Calculated properties

formula & symmetry & case & theory & remark & result \\
\hline
amorphous In-Ga-O with In:Ga = 1:5 & - & In atom (bonded to 6 O; 3.59 Å from the defect) at an O vacancy (charge +2; the missing O was bonded to 3 Ga; nearest metals Ga at 1.9 Å, Ga at 2.2 Å, Ga at 2.8 Å, Ga at 3.0 Å and Ga at 3.3 Å) & r²SCAN & not checked against measurements; a learned potential made the glass; includes a lasting rearrangement of the glass; without the cell's charged background, about 0.2 eV higher per unit of positive charge; with the core hole its sign may differ & initial-state ΔBE(In 1s) vs. the In mean in the defect-free film -0.47 eV; ΔE$_{B}$(In 1s, initial state) with respect to the same site in the defect-free cell -0.27 eV \\
p(2×2) buckled-dimer reconstruction of clean Si(100) & - & band of the N-C stretch of CH2 bonded to C and N (mixed with the C-C stretch of CH3 bonded to C; the lower in wavenumber of 2 such; 2 modes per cell) at the reacting site after the step Hf(NEtMe)4 → Hf(NEtMe)3* + NEtMe*, 1.2 nm² supercell & rev-vdW-DF2 & the product may have lower forms & average length of the bonds undergoing the stretching vibration 1.484 Å \\
amorphous In-Ga-Zn oxide (In:Ga:Zn = 1:1:2) & - & O atom (bonded to 2 In and 1 Ga; 3.97 Å from the defect) at interstitial H (charge +1; as a hydroxyl; nearest metals Zn at 2.3 Å, Zn at 2.4 Å, Ga at 2.8 Å, Zn at 3.1 Å and Ga at 3.2 Å) & r²SCAN & not checked against measurements; a learned potential made the glass; without the cell's charged background, about 0.2 eV higher per unit of positive charge; with the core hole its sign may differ & initial-state ΔBE(O 1s) vs. the O mean in the defect-free film 0.07 eV; ΔE$_{B}$(O 1s, initial state) with respect to the same site in the defect-free cell -0.03 eV \\
amorphous Si2N2O with 1.7 NH2, 3.4 OH and 3.4 NH per nm² & - & reaction NH2* + H2S → SH* + NH3 (surface group's replacement), 1.18 nm² cell & transition-state theory on HSE06-D3(BJ)//r2SCAN+rVV10 & not checked against measurements; a higher saddle may lie on the way; its edge-sharing tetrahedra may be unusually reactive; one patch of a glass that a learned potential made & log10 reaction rate (s⁻¹ per free site, from the gas, 1 Torr, 100 °C) -1.1; log10 reaction rate (s⁻¹ per free site, from the gas, 1 Torr, 200 °C) -0.5; log10 reaction rate (s⁻¹ per free site, from the gas, 1 Torr, 300 °C) -0.1; log10 reaction rate (s⁻¹ per free site, from the gas, 1 Torr, 400 °C) 0.1; log10 surface reaction rate constant (s⁻¹, from the adsorbed state, 100 °C) 3.2; log10 surface reaction rate constant (s⁻¹, from the adsorbed state, 200 °C) 4.9 \\
hydrogenated amorphous silicon, with 10% H (modelled as H12Si108) & - & reaction Si-H + CH3OH → Si-OCH3 + H2 of one molecule with one Si-H bond, at one 1.5 Å bond picked for a low transition state, with the attacked Si bonded to H at 1.50, Si at 2.35, Si at 2.45 and Si at 2.49 Å, and the leaving H to 1 Si & r2SCAN+rVV10 & not checked against measurements; a learned potential made the glass; some cells of the glass have a lower form; counted from a lower form of the glass & E(pre-reaction complex) − E(empty glass) − E(free molecule) -0.48 eV \\
polar orthorhombic HfO$_{2}$ & Pca2$_{1}$ & Si at the Hf position complexed with Ta at the Hf position, charge +1, C1 symmetry, local vibrational mode: the 2nd highest of 3, mainly a stretch of O-Si & PBEsol at r2SCAN's lattice & its lab check passed, but had no case like this; the structure may be metastable in r2SCAN & harmonic vibrational frequency 828 cm-1 \\
SiC & F$\bar{4}$3m & shear plane (001), shear direction [100], remaining stresses zero & r²SCAN & - & separation of the silicon–carbon neighbours most extended by the load when sheared to 17.5% strain 1.978 Å; separation of the silicon–carbon neighbours most extended by the load when sheared to 21% strain 1.999 Å; separation of the silicon–carbon neighbours most extended by the load when sheared to 24.5% strain 2.019 Å; separation of the silicon–carbon neighbours most extended by the load when sheared to 28% strain 2.039 Å; separation of the silicon–carbon neighbours most extended by the load when sheared to 31.5% strain 2.061 Å; separation of the silicon–carbon neighbours most extended by the load when sheared to 35% strain 2.082 Å \\
bare Cu2O(111) & - & C atom (bonded to H, O and 2 C) of intact adsorbed iPrOH, coverage 0.81 per nm² & r2SCAN ΔSCF on r2SCAN+rVV10 geometries & not checked against measurements; another termination may be more stable; the surface is metastable, as it has a lower form; includes a rearrangement of the slab; less sure, as electrons probably drifted into a level that the hole pulls down & shift in C 1s binding energy relative to the C with H, O and 2 C neighbours in gaseous iPrOH -0.01 eV; final-state (screening) part of the C 1s shift (relative to C bonded to H, O and 2 C in gaseous iPrOH) -1.63 eV \\
amorphous Ta$_{2}$O$_{5}$ with an areal OH density of 4.7 groups/nm² & - & reaction O-AlEt2* + H2O → O-AlEt(OH)* + C2H6 (co-reactant's ligand exchange; following O-H* + AlEt3 → O-AlEt2* + C2H6; the grafted Al is bonded to one O and one OH of the surface), surface cell area 1.27 nm² & transition-state theory on ωB97M-V//r2SCAN+rVV10 & r2SCAN+rVV10 missed its lab check on barriers; a lower path may exist; one patch of a glass that a learned potential made & base-10 logarithm of the per-site rate (s⁻¹, per free site) of barrier crossing from the gas at 1 Torr and 200 °C -0.5; base-10 logarithm of the per-site rate (s⁻¹, per free site) of barrier crossing from the gas at 1 Torr and 300 °C -0.1; base-10 logarithm of the per-site rate (s⁻¹, per free site) of barrier crossing from the gas at 1 Torr and 400 °C 0.3; log10 k$_{ads}$→TS (k in s⁻¹) at 100 °C -1.5; log10 k$_{ads}$→TS (k in s⁻¹) at 200 °C 1.5; log10 k$_{ads}$→TS (k in s⁻¹) at 300 °C 3.5 \\
NbSi2 & P6222 & Co migration by the vacancy mechanism, on Si's site, paired with a vacancy of Si & PBEsol on r2SCAN geometries & not checked against measurements; activation energies built on it missed their lab check & migration barrier E$_{m}$ (∥ [001]) 0.81 eV; upper limit on the migration energy for diffusion in all three dimensions 1.10 eV; energy of the highest solute–vacancy exchange transition state above the lowest-energy solute–vacancy pair 0.81 eV \\
α-AlF3(01-12) at its fivefold site & - & ligand transfer F* + Al(CH3)3 → CH3* + AlF(CH3)2, which hands CH3 to a top Al atom (originally bonded to 5 F; already with 1 CH3 in place of as many F), 1.92 nm² cell & r2SCAN+rVV10 & - & Bader charge of the reacting F at the TS -0.92 e; Bader charge of the reacting C at the TS -0.84 e \\
wet-etch scission of the Si-Si bond of the boron-doped silicon model cluster Si(OH)$_{3}$-SiH$_{2}$BH$_{3}$⁻ by HF$_{2}$⁻ & - & microsolvated by 3 extra waters, 1 mol/L etchant, associative route & LC-ωPBE-D3(BJ)/SMD//B3LYP-D4 & this method missed its lab check; the change with temperature is unreliable; continuum solvation is poor at so high a charge & decadic logarithm of the Eyring–Polanyi rate per bond in s⁻¹ at 80 °C with etchant at 1 mol dm⁻³ -10.7 \\
SiCl$_{2}$F$_{2}$* → SiCl$_{2}$F* + F* on Si-terminated ZrSi$_{2}$(021) (c < a < b) & - & - & RPBE//rev-vdW-DF2 & not checked against measurements & ΔE$_{r}$ (each adsorbed species calculated separately) -0.50 eV \\
monoclinic (P21/c) ZrO2 with N on 3.12% of the anion sites and compensating vacancies on 1.56% of the O sites & - & clamped to the polar phase's (111) plane at -2% biaxial strain, in its own lowest orientation, Zr32O61N2 cell & GGA-PBEsol & not checked against measurements; the monoclinic phase is strongly distorted & relative energy with respect to the ferroelectric Pca2_1 film 1.6 meV per formula unit \\
GaSb (F-43m) with Ge on 6.25% of the Sb sites (1.1×10²¹ cm⁻³) & - & periodic array of neutral dopants, at the undoped r2SCAN+rVV10 lattice, no spin-orbit coupling & LAK on r2SCAN geometries & not checked against measurements & doped-to-undoped band velocity ratio at the Fermi surface, corrected for supercell band folding 1; Bloch spectral weight of the unfolded band at the Fermi level E$_{F}$ 97 %; proportion of the band's wavefunction weight on Ge sites at E = E$_{F}$ 4.7 %; fraction of the band on the replaced host atom prior to doping, at the Fermi surface 4.7 % \\
thermal ALD of Ir on Ir(111) from Ir(CH2CHCH2)(CO)3, then CH3CH2I, then H2 & - & doses: 10 Pa for 2 s then 100 Pa for 10 s then 100 Pa for 10 s, with 5 s purges & a mean-field microkinetic model on RPBE//rev-vdW-DF2 (worse than guessing on published processes) & this model missed its lab check; the model has no sink for the precursor's carbon, so any that stays limits growth; unlimited, CVD-like growth from an endless supply of gas, with solid C favoured & net Ir GPC at 300 °C 41 atoms/nm²; net Ir GPC at 400 °C 1900 atoms/nm² \\
the second transition state in the aqueous cleavage of the Sn-O bond of Sn(OH)3-OIn(OH)2(H2O) (a cluster model of an oxide of In, Ga, Zn or Sn, such as IGZO or ITO) by HF & - & 3 further explicit waters, etchant at 1 mol/L, a path on which the metal first binds the new group; at this point: Sn-O breaks & B3LYP-D4/C-PCM & - & imaginary frequency (absolute value) 89 cm-1 \\
alpha-Al$_{2}$O$_{3}$ & - & Ga at the Al position complexed with La at the Al position, charge +2, spin 1, about C1 symmetry, nucleus: O with 2 Al at 1.89 to 1.94 Å, 1 Ga at 1.94 Å, 1 O at 2.17 Å and 1 La at 2.23 Å, 2.17 Å from the atom with the most spin & r2SCAN on HSE06 geometries & - & electric quadrupole interaction constant eQV_zz/h of O-17 -3.45 MHz; net spin within the atom's Voronoi cell 0.277 electrons \\
Ru(0001), with a full layer of H in fcc hollows & - & C atom (in a molecule with no bond to the surface; bonded to N and 2 C; C-N 1.38 Å, C-C 1.40 to 1.41 Å) of intact adsorbed benzotriazole, coverage 0.99 per nm² & r2SCAN on r2SCAN+rVV10 geometries & a charge-transfer final state, so the main line may lie higher & net Bader charge of the core-ionized carbon atom, core-hole charge included -0.84 e; Bader electron gain ΔN of the adsorbate in response to core ionization (overestimates the transferred charge) 0.45 \\
rutile (TiO$_{2}$) & - & vanadium at the Ti position, μ$_{tot}$(q = +1) = 0 μB, μ$_{tot}$(q = 0) = 1 μB & HISS & depends on the cell's size & mass-weighted displacement ΔQ between charge states +1 and 0 3.24 amu^½ Å; maximum atomic displacement between charge states +1 and 0 0.18 Å \\
Al vacancy in the interfacial region of pseudomorphic Al$_{0.25}$Ga$_{0.75}$N on GaN(0001) & - & 6.1-Å depth in Al$_{0.25}$Ga$_{0.75}$N relative to interface 2, where Al$_{0.25}$Ga$_{0.75}$N meets the (000$\bar{1}$) N-face of GaN, 4 bonds to N & HSE & one site in one model; this method missed its lab check & isotropic N-14 hyperfine coupling constant of the atom with the largest spin density, charge state 0 12.8 MHz \\
reaction Mo((CH$_{3}$)$_{3}$CN)2(N(CH$_{3}$)$_{2}$)2* → Mo((CH$_{3}$)$_{3}$CN)(N(CH$_{3}$)$_{2}$)2* + (CH$_{3}$)$_{3}$CN* on Mo(321) precovered with 16.2 B per nm² & - & 1.67 nm² surface supercell & harmonic transition-state theory on optB88-vdW//rev-vdW-DF2 & the same calculation in rev-vdW-DF2 missed its lab check on clean surfaces' barriers; the barrier may be far too high, as the path may not begin at the reactant's lowest pose; the surface itself rearranges; only an estimate, as no saddle converged; may be too fast, as any rise to the separated fragments isn't counted & log10 of the reactive sticking coefficient at 300 °C 0.0 \\
substrate-free ZrO$_{2}$ film with a thickness of 6 cation layers, cut parallel to the (101) plane of the polar Pca21 crystal & - & c-axis polarization, 37 Å² cell, 3 H$_{2}$O added to each surface, 1 H⁺ relocated from the positively poled to the negatively poled surface & r2SCAN+rVV10 & not checked against measurements & tensile (+) or compressive (−) surface stress along the cell's 5.06 Å axis 0.71 N/m; in-plane surface stress normal to the 5.06 Å lattice vector (positive = tensile) 1.00 N/m \\
hexagonal La$_{2}$O$_{3}$ & P$\bar{3}$m1 & Cr at the La position, charge 0, spin 3/2, about Cs symmetry, nucleus: La with 7 O at 2.37 to 2.78 Å, 3.9 Å from the atom with the most spin, mean of 2 alike & HSE & hardly checked against measurements for such a metal; the isotropic part lacks core polarization & ¹³⁹La isotropic hyperfine coupling constant -1.34 MHz; anisotropic HF constant b of ¹³⁹La (defined by A∥ = a + 2b) -0.26 MHz \\
boundary diffusion of the substitutional-Cu/Al-site-vacancy pair along the Σ3 (111) symmetric tilt boundary with [1$\bar{1}$0] tilt axis in CsCl-type IrAl & - & - & RPBE & not checked against measurements & point-defect segregation energy from bulk IrAl (negative if exothermic) 2.28 eV \\
perovskite-type PbTiO$_{3}$ & - & epitaxial (111) film, misfit strain -2%, P1 symmetry, a ≤ b ≤ c in pseudocubic notation & r2SCAN+rVV10 & not checked against measurements; functionals give different space groups; one mode may be slightly unstable & cell parameter a 3.915 Å; b 3.922 Å; unit-cell edge length c 3.981 Å; formula unit volume V$_{fu}$ 61.10 Å³; mean angle subtended at a shared anion by adjacent octahedral cations 168.4 °; greatest deviation of any interaxial angle from 90° 1.3 ° \\
MoP & P$\bar{6}$m2 & Cr at the Mo position, rich limits from the elemental reference phases or the onset of spontaneous vacancy formation, neglecting secondary compound phases & RPBE on r2SCAN geometries & not checked against measurements & Cr impurity formation energy in the Mo-rich limit, referenced to bulk Cr 0.56 eV; Cr impurity formation energy in the P-rich limit, referenced to bulk Cr -0.70 eV \\
antipolar Pbca-Hf$_{0.5}$Zr$_{0.5}$O$_{2}$ with 12.5% of the host cations replaced by gallium and 3.12% of the oxygen sites left vacant to compensate & - & epitaxially strained to the (001) plane of the polar phase at -2% biaxial strain, in its own lowest-energy orientation, single Hf$_{14}$Zr$_{14}$Ga$_{4}$O$_{62}$ SQS & DFT-LDA & not checked against measurements & relative energy with respect to the ferroelectric Pca2_1 film -9.9 meV per formula unit \\
gaseous HfClBr3 & - & name: tribromochlorohafnium & G0W0@ωB97X-D3(BJ)//ωB97X-D3(BJ) & not checked against measurements & binding energy of the occupied level numbered 7 from the HOMO, degenerate sets counted once 24.0 eV; binding energy of the occupied level numbered 8 from the HOMO, degenerate sets counted once 25.0 eV \\
amorphous In-Ga-O with In:Ga = 1:1 & - & O atom (bonded to 2 In and 1 Ga at 1.84 to 2.11 Å), quenched, defect-free, sample ID 7 & LAK on r2SCAN geometries & such values missed their lab check; a learned potential made the glass & ¹⁷O quadrupolar coupling constant C_Q 3.88 MHz \\
HfZrO4 & Pc & Sr on Hf's site, net spin 0 μB at charge 0 and 1 μB at charge -1 & DD-r2SCAN & one charge is never the lowest (negative U) & trap level E$_{t}$ − E$_{v}$ (0/−1) 1.54 eV; trap depth E$_{c}$ − E$_{t}$ (0/−1) 4.79 eV \\
isolated slab with 6 metal-atom layers built from bulk P42/nmc HfO$_{2}$ in the (101) orientation & - & indexed on a 3.6 × 3.6 × 5.2 Å cell, with 2 H2O taken up on each face, doped with 1 La for Hf and 1 interstitial H per 45 Å² cell, dopants in the outermost cation layer at the face with the lower vacuum level before doping & one-shot HSE06 on r2SCAN+rVV10 orbitals and geometries & not checked against measurements; includes the doped film's leaving its phase & ΔE$_{sol}$ (host + hexagonal La$_{2}$O$_{3}$ + H$_{2}$O → doped host + monoclinic HfO$_{2}$) -1.851 eV per La \\